Relaxed structures from a DFT study of C on Ga's site at the As core of the Frank partial of vacancy type in GaAs (F-43m)

They can include metastable forms and reference structures, such as a clean host or a free molecule. Learned potentials proposed many of the starting structures, and made any amorphous part.

The defect in the dipole's cell (As308CGa307, charge -2, net moment 1 μB), relaxed in r2SCAN:
616
Lattice="21.3215 -21.2769 -1.8854 20.0624 21.2769 1.9412 0 0 16.0337" pbc="T T T"
Ga 10.271 -3.606 -0.062
Ga 26.316 -11.071 0.027
As 26.305 -8.602 0.037
Ga 21.718 -7.763 0.048
Ga 28.538 -7.598 0.029
Ga 14.816 -7.381 0.04
As 33.071 -7.416 0.048
Ga 7.863 -6.636 0.028
As 21.716 -5.314 0.042
As 28.506 -5.192 0.033
As 14.843 -4.948 0.032
Ga 24.02 -4.556 0.038
Ga 17.189 -4.319 0.043
As 7.91 -4.171 0.009
Ga 30.548 -3.865 0.048
Ga 3.345 -2.965 0.021
As 24.1 -2.118 0.03
Ga 29.529 -1.689 0.035
Ga 19.549 -1.167 0.044
Ga 26.362 -1.23 0.017
Ga 12.691 -0.578 0.031
As 3.476 -0.489 0.034
As 37.701 -0.346 0.041
As 19.09 -18.339 0.085
Ga 21.477 -17.581 0.087
As 21.576 -15.118 0.072
Ga 23.941 -14.352 0.059
Ga 16.948 -14.098 0.071
As 23.984 -11.885 0.052
As 17.011 -11.634 0.061
Ga 19.363 -10.951 0.058
Ga 12.43 -10.399 0.065
As 19.39 -8.499 0.051
As 12.447 -7.945 0.072
Ga 35.278 -6.241 0.057
As 35.276 -3.716 0.052
Ga 37.635 -2.841 0.052
As 17.233 -1.899 0.054
As 12.579 1.765 0.749
Ga 9.432 7.667 1.758
As 7.357 6.189 1.92
As 14.097 7.682 1.92
As 9.531 10.111 1.94
Ga 11.702 11.376 1.927
Ga 27.484 -14.309 2.041
As 8.958 -7.566 2.039
Ga 11.308 -6.956 2.045
As 25.159 -5.331 2.045
As 18.296 -5.181 2.049
As 11.321 -4.475 2.041
Ga 20.612 -4.455 2.047
Ga 27.414 -4.392 2.046
Ga 13.729 -4.095 2.036
As 4.502 -3.841 2.019
Ga 6.89 -3.161 2.01
As 20.681 -2.017 2.04
As 27.72 -1.956 2.039
As 13.691 -1.7 2.026
Ga 22.989 -1.254 2.037
Ga 16.068 -1.06 2.044
As 7.163 -0.652 1.986
As 34.058 -0.293 2.035
Ga 4.805 0.32 1.999
Ga 38.941 0.459 2.045
Ga 31.865 1 2.023
As 22.976 1.176 2.027
As 16.233 1.331 2.043
Ga 25.284 1.95 2.022
Ga 18.502 2.099 2.032
As 4.955 2.818 1.985
As 32.145 3.483 2.013
Ga 7.375 3.609 1.968
Ga 34.532 4.039 2.016
As 25.283 4.359 2.01
As 18.52 4.529 2.014
Ga 27.629 4.929 2.009
Ga 13.95 5.283 2.047
Ga 20.807 5.303 2.008
As 34.649 6.525 2.004
As 27.714 7.362 1.996
As 20.845 7.743 1.991
Ga 30.094 7.867 1.998
Ga 23.155 8.479 1.992
Ga 16.341 8.597 1.957
As 30.123 10.323 1.987
As 23.188 10.923 1.977
As 16.322 11.041 1.958
Ga 25.525 11.605 1.98
Ga 18.621 11.871 1.966
As 25.562 14.051 1.966
As 18.639 14.328 1.954
Ga 20.976 15.104 1.96
As 21.037 17.561 1.95
As 22.67 -18.407 2.091
Ga 17.928 -17.485 2.088
As 25.127 -15.153 2.066
As 18.064 -15.007 2.077
Ga 20.432 -14.279 2.08
As 20.495 -11.814 2.066
As 27.492 -11.798 2.056
As 13.55 -11.331 2.058
Ga 22.842 -11.057 2.064
Ga 15.906 -10.712 2.062
Ga 29.686 -10.591 2.08
As 22.857 -8.596 2.055
As 15.927 -8.262 2.056
As 29.761 -8.129 2.057
Ga 25.174 -7.788 2.051
Ga 18.278 -7.62 2.054
Ga 31.892 -6.765 2.06
As 31.884 -4.252 2.05
Ga 34.05 -2.921 2.05
As 11.488 4.858 2.319
As 12.715 1.529 3.261
As 10.83 6.935 3.6
Ga 12.891 8.299 3.896
As 12.898 10.735 3.933
As 15.149 14.262 3.947
As 17.497 17.604 3.944
Ga 19.864 18.4 3.95
As 19.955 20.875 3.939
Ga 12.437 -10.387 4.046
As 12.449 -7.934 4.026
Ga 7.856 -6.635 4.043
As 7.897 -4.165 4.039
As 35.276 -3.726 4.05
Ga 3.348 -2.96 4.013
As 24.097 -2.12 4.046
As 17.235 -1.896 4.032
Ga 29.533 -1.698 4.016
Ga 19.549 -1.163 4.033
Ga 26.358 -1.234 4.047
As 3.491 -0.479 3.98
As 37.699 -0.347 4.047
Ga 1.155 0.397 3.982
As 30.525 0.502 4.032
Ga 35.35 0.524 4.032
As 26.387 1.148 4.039
Ga 21.844 2.018 4.032
Ga 15 2.136 3.968
As 8.534 2.614 3.99
As 35.607 3.056 4.025
Ga 3.746 3.646 3.978
As 28.722 4.119 4.032
As 15.125 4.531 4.021
As 21.894 4.453 4.024
Ga 31.11 4.484 4.029
Ga 24.201 5.191 4.032
Ga 17.395 5.352 4.008
As 31.204 6.942 4.008
Ga 33.57 7.486 4.01
As 24.261 7.621 3.999
As 17.427 7.787 3.985
Ga 26.601 8.276 3.982
Ga 19.723 8.585 3.994
As 26.639 10.709 3.978
As 19.751 11.035 3.976
Ga 29.013 11.253 3.989
Ga 15.135 11.782 3.957
Ga 22.073 11.796 3.979
As 22.119 14.252 3.966
Ga 24.472 14.966 3.973
Ga 17.464 15.134 3.955
As 19.1 -18.338 4.093
Ga 21.493 -17.582 4.099
As 21.599 -15.119 4.086
Ga 23.974 -14.356 4.092
Ga 16.944 -14.102 4.076
As 23.992 -11.888 4.076
As 17.009 -11.637 4.065
Ga 26.322 -11.069 4.083
Ga 19.362 -10.951 4.069
As 26.307 -8.601 4.064
As 19.39 -8.499 4.06
Ga 21.718 -7.763 4.06
Ga 28.54 -7.6 4.079
As 33.078 -7.455 4.054
Ga 14.815 -7.365 4.063
Ga 35.273 -6.255 4.063
As 21.716 -5.315 4.052
As 28.507 -5.195 4.06
As 14.836 -4.929 4.061
Ga 24.021 -4.559 4.052
Ga 17.186 -4.316 4.052
Ga 30.553 -3.875 4.058
Ga 10.266 -3.636 4.148
Ga 37.631 -2.845 4.06
Ga 12.684 -0.743 4.077
Ga 8.235 0.115 4.11
As 19.544 1.268 4.064
Ga 10.999 3.158 4.056
As 10.342 -1.219 4.782
Ga 28.602 1.828 4.791
Ga 9.585 7.325 5.802
As 7.369 6.129 5.906
As 13.962 7.547 5.941
As 9.617 9.882 5.86
Ga 11.694 11.318 5.944
As 29.814 -8.244 6.042
As 8.971 -7.574 6.045
As 4.463 -3.857 6.025
Ga 6.829 -3.17 6.039
As 20.65 -2.025 6.048
Ga 22.962 -1.263 6.044
As 6.912 -0.649 6.046
As 34.117 -0.328 6.043
Ga 4.657 0.333 6.009
Ga 31.925 0.877 6.033
As 22.93 1.165 6.035
Ga 25.208 1.912 6.03
Ga 18.361 2.118 6.047
As 4.943 2.812 5.978
As 32.142 3.419 6.021
Ga 7.377 3.581 5.99
Ga 34.515 4.029 6.026
As 25.326 4.342 6.018
As 18.466 4.546 6.044
Ga 13.865 5.095 6.02
Ga 27.656 5.061 6.015
Ga 20.771 5.291 6.025
As 34.645 6.517 6.018
As 27.704 7.458 6.004
As 20.831 7.735 6.002
Ga 30.099 7.887 6.006
Ga 16.22 8.518 5.976
Ga 23.146 8.478 6
As 30.131 10.338 5.996
As 23.184 10.919 5.985
As 16.28 10.986 5.965
Ga 25.527 11.582 5.988
Ga 18.584 11.843 5.973
As 25.56 14.034 5.979
As 18.624 14.308 5.961
Ga 20.965 15.095 5.965
As 21.037 17.557 5.953
As 22.687 -18.407 6.103
Ga 17.927 -17.483 6.091
As 25.187 -15.16 6.093
As 18.063 -15.004 6.081
Ga 27.588 -14.353 6.11
Ga 20.432 -14.279 6.084
As 20.496 -11.814 6.075
As 27.551 -11.84 6.072
As 13.538 -11.311 6.065
Ga 22.843 -11.057 6.08
Ga 29.817 -10.753 6.068
Ga 15.902 -10.726 6.067
As 22.857 -8.595 6.067
As 15.927 -8.282 6.058
Ga 25.176 -7.787 6.071
Ga 18.272 -7.624 6.062
Ga 11.357 -7.089 6.058
Ga 31.897 -6.792 6.06
As 25.16 -5.33 6.059
As 18.288 -5.188 6.056
As 11.406 -4.664 6.056
Ga 20.604 -4.461 6.053
Ga 27.418 -4.395 6.067
As 31.892 -4.268 6.055
Ga 13.74 -4.002 6.062
Ga 34.065 -2.946 6.056
As 27.736 -1.959 6.051
As 13.844 -1.561 6.079
Ga 16.19 -1.016 6.05
Ga 38.953 0.458 6.05
As 16.027 1.387 6.079
As 12.101 3.414 6.186
As 10.373 -1.192 7.309
Ga 28.602 1.828 7.264
Ga 8.309 0.205 7.926
As 10.697 6.82 7.86
Ga 12.769 8.196 7.946
As 19.985 20.881 7.944
Ga 7.861 -6.639 8.044
As 14.841 -4.953 8.047
As 7.908 -4.175 8.027
Ga 10.271 -3.612 7.955
Ga 3.346 -2.963 8.03
As 24.094 -2.116 8.046
Ga 29.533 -1.702 8.045
Ga 26.355 -1.228 8.034
As 3.485 -0.483 8.037
Ga 1.156 0.399 8.021
As 30.523 0.5 8.03
As 26.387 1.153 8.024
As 19.545 1.265 8.024
Ga 21.844 2.015 8.037
As 8.565 2.77 8.002
As 35.607 3.053 8.029
Ga 3.776 3.641 7.999
As 28.723 4.124 8.002
Ga 10.778 4.221 8.034
As 21.896 4.45 8.023
Ga 31.112 4.485 8.009
Ga 24.202 5.189 8.003
As 31.204 6.943 8.008
Ga 33.566 7.501 8.014
As 24.258 7.619 8.005
As 17.388 7.787 7.998
Ga 26.598 8.271 8.023
Ga 19.692 8.578 7.994
As 12.875 10.673 7.952
As 26.635 10.703 8.003
As 19.737 11.028 7.979
Ga 29.007 11.249 7.998
Ga 15.098 11.76 7.96
Ga 22.061 11.786 7.984
As 22.105 14.241 7.972
As 15.141 14.251 7.955
Ga 24.453 14.953 7.975
Ga 17.457 15.13 7.962
As 17.5 17.603 7.951
Ga 19.872 18.403 7.956
As 19.095 -18.336 8.095
Ga 21.485 -17.58 8.097
As 21.598 -15.118 8.085
Ga 23.975 -14.36 8.09
Ga 16.946 -14.098 8.084
As 24.009 -11.892 8.078
As 17.008 -11.633 8.076
Ga 26.355 -11.093 8.088
Ga 19.36 -10.95 8.076
Ga 12.429 -10.399 8.081
As 26.326 -8.62 8.067
As 19.385 -8.499 8.068
As 12.445 -7.945 8.089
Ga 21.713 -7.761 8.066
Ga 28.582 -7.66 8.061
Ga 14.815 -7.383 8.055
As 33.089 -7.45 8.062
Ga 35.276 -6.251 8.075
As 21.71 -5.313 8.059
As 28.531 -5.238 8.055
Ga 24.013 -4.553 8.056
Ga 17.186 -4.319 8.06
Ga 30.555 -3.88 8.056
As 35.28 -3.723 8.066
Ga 37.635 -2.843 8.067
As 17.231 -1.899 8.072
Ga 19.545 -1.166 8.062
Ga 12.712 -0.62 8.067
As 37.702 -0.347 8.056
Ga 35.352 0.522 8.053
As 15.042 4.549 8.088
Ga 17.325 5.353 8.055
Ga 14.922 2.14 8.178
As 12.581 1.694 8.808
As 9.706 9.823 9.934
Ga 29.796 -10.752 10.005
Ga 27.416 -4.394 10.041
As 4.499 -3.845 10.032
Ga 6.886 -3.166 10.03
As 27.72 -1.958 10.04
As 7.159 -0.664 10.011
Ga 4.798 0.303 10.018
Ga 31.866 0.999 10.037
As 22.976 1.177 10.043
Ga 25.282 1.952 10.037
Ga 18.495 2.101 10.05
As 4.954 2.789 10.013
As 32.146 3.483 10.028
Ga 7.375 3.557 10.026
Ga 34.532 4.038 10.03
As 25.285 4.36 10.027
As 18.498 4.531 10.032
Ga 27.631 4.928 10.025
Ga 20.789 5.302 10.024
As 7.427 6.085 10.023
As 34.648 6.525 10.019
As 27.716 7.361 10.012
As 13.963 7.673 10
As 20.827 7.741 9.998
Ga 30.095 7.867 10.014
Ga 23.141 8.477 10.003
Ga 16.227 8.578 9.995
As 30.122 10.323 10.004
As 23.181 10.92 9.991
As 16.29 11.029 9.973
Ga 11.685 11.326 9.965
Ga 25.52 11.601 9.995
Ga 18.594 11.86 9.978
As 25.559 14.047 9.981
As 18.63 14.32 9.969
Ga 20.968 15.1 9.975
As 21.037 17.559 9.964
As 22.657 -18.415 10.103
Ga 17.93 -17.485 10.1
As 25.149 -15.172 10.092
As 18.063 -15.007 10.087
Ga 20.431 -14.281 10.086
As 27.553 -11.879 10.086
As 20.496 -11.816 10.078
As 13.548 -11.332 10.075
Ga 22.844 -11.06 10.076
Ga 15.903 -10.713 10.078
As 22.856 -8.597 10.066
As 15.924 -8.263 10.073
As 29.812 -8.243 10.08
Ga 25.173 -7.787 10.058
As 8.956 -7.567 10.056
Ga 18.274 -7.62 10.07
Ga 11.305 -6.958 10.062
Ga 31.898 -6.785 10.06
As 25.159 -5.33 10.054
As 18.292 -5.182 10.066
As 11.32 -4.479 10.06
Ga 20.608 -4.454 10.063
As 31.891 -4.264 10.059
Ga 13.733 -4.118 10.062
Ga 34.051 -2.924 10.061
As 20.679 -2.016 10.057
As 13.702 -1.732 10.058
Ga 22.986 -1.252 10.052
Ga 16.067 -1.06 10.064
As 34.059 -0.294 10.05
Ga 38.945 0.462 10.056
As 16.228 1.333 10.059
Ga 13.799 5.263 10.079
Ga 27.557 -14.424 10.169
Ga 9.763 7.143 10.18
As 11.367 4.851 10.319
As 12.692 1.536 11.324
As 19.959 20.877 11.949
As 12.448 -7.935 12.044
Ga 28.532 -7.599 12.037
As 28.509 -5.194 12.048
Ga 3.343 -2.972 12.027
As 17.236 -1.898 12.05
Ga 29.532 -1.694 12.025
As 3.479 -0.5 11.991
Ga 1.151 0.392 11.997
As 30.526 0.504 12.047
Ga 35.353 0.526 12.045
Ga 21.844 2.017 12.047
Ga 14.991 2.139 11.981
As 35.607 3.057 12.039
Ga 3.729 3.632 11.998
As 28.723 4.12 12.048
As 15.079 4.535 12.02
As 21.892 4.453 12.033
Ga 31.112 4.484 12.044
Ga 24.2 5.191 12.046
Ga 17.354 5.355 12.02
As 31.204 6.942 12.024
Ga 33.57 7.486 12.026
As 24.26 7.621 12.007
As 17.411 7.79 11.987
Ga 12.771 8.311 12.025
Ga 26.599 8.276 11.994
Ga 19.709 8.583 11.999
As 26.637 10.708 11.993
As 12.916 10.753 11.98
As 19.742 11.034 11.986
Ga 29.011 11.252 12.005
Ga 15.136 11.795 11.983
Ga 22.066 11.793 11.992
As 22.115 14.249 11.981
As 15.157 14.274 11.969
Ga 24.468 14.964 11.986
Ga 17.468 15.14 11.971
As 17.501 17.609 11.96
Ga 19.867 18.402 11.963
As 19.094 -18.338 12.11
Ga 21.484 -17.586 12.112
As 21.582 -15.122 12.094
Ga 23.952 -14.366 12.085
Ga 16.944 -14.103 12.089
As 23.998 -11.893 12.077
As 17.007 -11.638 12.08
Ga 26.336 -11.074 12.061
Ga 19.359 -10.952 12.08
Ga 12.435 -10.388 12.064
As 26.303 -8.604 12.064
As 19.388 -8.5 12.074
Ga 21.716 -7.763 12.069
Ga 14.816 -7.372 12.086
As 33.097 -7.373 12.081
Ga 7.855 -6.633 12.06
Ga 35.297 -6.214 12.081
As 21.714 -5.315 12.065
As 14.839 -4.939 12.088
Ga 24.018 -4.555 12.059
Ga 17.186 -4.318 12.071
As 7.895 -4.165 12.059
Ga 30.553 -3.871 12.056
As 35.284 -3.699 12.068
Ga 37.641 -2.832 12.075
As 24.098 -2.118 12.058
Ga 19.549 -1.164 12.051
Ga 26.361 -1.233 12.054
Ga 12.688 -0.749 12.091
As 37.704 -0.339 12.061
Ga 8.229 0.13 12.134
As 26.388 1.149 12.051
As 19.546 1.267 12.077
As 8.516 2.61 12.061
Ga 10.987 3.248 12.099
Ga 10.264 -3.633 12.166
As 10.713 7.051 12.521
As 10.339 -1.216 12.796
Ga 28.602 1.829 12.805
Ga 27.513 -14.419 13.983
As 29.77 -8.149 14.04
As 4.463 -3.853 14.044
Ga 4.627 0.304 14.028
Ga 31.924 0.881 14.048
Ga 25.21 1.91 14.045
As 4.876 2.76 14
As 32.142 3.421 14.037
Ga 7.245 3.617 14.005
Ga 34.517 4.029 14.042
As 25.326 4.341 14.032
As 18.466 4.546 14.042
Ga 13.863 5.124 14.037
Ga 27.656 5.063 14.03
Ga 20.772 5.293 14.033
As 7.501 6.053 13.979
As 34.645 6.517 14.033
As 27.702 7.46 14.018
As 14.038 7.572 13.97
As 20.842 7.736 14.001
Ga 30.098 7.887 14.022
C 10.185 8.159 14.036
Ga 16.274 8.535 14.008
Ga 23.154 8.479 14.008
As 9.678 10.01 13.986
As 30.13 10.338 14.012
As 23.184 10.92 13.998
As 16.299 11 13.987
Ga 11.756 11.443 13.975
Ga 25.527 11.584 14.003
Ga 18.598 11.851 13.992
As 25.559 14.036 13.995
As 18.63 14.314 13.978
Ga 20.967 15.096 13.982
As 21.034 17.555 13.969
As 22.663 -18.413 14.126
Ga 17.926 -17.484 14.111
As 25.121 -15.165 14.098
As 18.058 -15.005 14.099
Ga 20.424 -14.279 14.096
As 27.513 -11.86 14.063
As 20.492 -11.814 14.086
As 13.539 -11.311 14.083
Ga 22.839 -11.057 14.076
Ga 15.904 -10.728 14.086
Ga 29.688 -10.622 14.062
As 22.854 -8.594 14.075
As 15.929 -8.284 14.079
Ga 25.169 -7.78 14.067
As 8.971 -7.573 14.062
Ga 18.275 -7.626 14.079
Ga 11.356 -7.086 14.075
Ga 31.888 -6.743 14.076
As 25.159 -5.324 14.065
As 18.292 -5.19 14.073
As 11.405 -4.661 14.074
Ga 20.607 -4.462 14.07
Ga 27.415 -4.386 14.057
As 31.88 -4.231 14.073
Ga 13.739 -3.998 14.084
Ga 6.829 -3.16 14.059
Ga 34.066 -2.929 14.074
As 20.655 -2.026 14.065
As 27.742 -1.953 14.054
As 13.841 -1.555 14.099
Ga 22.967 -1.264 14.06
Ga 16.189 -1.018 14.066
As 6.904 -0.642 14.069
As 34.12 -0.319 14.06
Ga 38.953 0.46 14.068
As 22.932 1.165 14.05
As 16.034 1.385 14.085
Ga 18.365 2.119 14.059
As 12.045 3.501 14.283
As 10.366 -1.182 15.321
Ga 28.601 1.833 15.279
As 10.611 7.204 15.681
Ga 8.315 0.239 15.938
Ga 10.591 4.587 15.881
Ga 12.874 8.282 15.948
Ga 1.147 0.394 16.042
As 30.523 0.509 16.047
As 26.389 1.152 16.041
As 19.548 1.264 16.038
As 8.534 2.833 15.985
As 35.606 3.055 16.048
Ga 3.739 3.639 16.003
As 28.722 4.128 16.018
As 21.898 4.451 16.033
Ga 31.112 4.486 16.026
Ga 24.204 5.189 16.017
As 31.204 6.944 16.026
Ga 33.567 7.5 16.031
As 24.259 7.62 16.02
As 17.463 7.788 16.002
Ga 26.598 8.273 16.039
Ga 19.748 8.586 16.008
As 12.916 10.734 15.973
As 26.635 10.705 16.019
As 19.755 11.035 15.996
Ga 29.007 11.25 16.015
Ga 15.143 11.793 15.985
Ga 22.074 11.794 16.002
As 22.111 14.247 15.99
As 15.154 14.276 15.974
Ga 24.458 14.959 15.993
Ga 17.471 15.142 15.98
As 17.503 17.612 15.969
Ga 19.874 18.405 15.973
As 19.983 20.88 15.961
Ga 35.353 0.525 16.073
Ga 21.847 2.015 16.053
As 15.091 4.536 16.073
Ga 17.365 5.356 16.066
Ga 14.943 2.133 16.185
